Computed values

MgZn$_{2}$SSe$_{2}$ (space group Imm2)
functional: hybrid DFT (HSE06)
volume: 23.0 Å³/atom

hexagonal Ti$_{5}$Si$_{3}$, Rh at the Ti position (Rh$_{\mathrm{Ti}}$) (8-fold site), 1 in 20
functional: hybrid DFT (HSE06)
substitution energy: -0.12 eV

KCuCl$_{2}$ (space group R$\bar{3}$m), (11$\bar{2}$0) surface plane, 9.7 Å film
functional: HISS
calculated band gap: 5.46 eV

Cs$_{2}$NaVI$_{6}$ (space group P$\bar{3}$m1), neutral interstitial Na (Na$_{\mathrm{i}}$), 30-atom cell
functional: DFT (r2SCAN)
largest shift of a host atom: 0.476 Å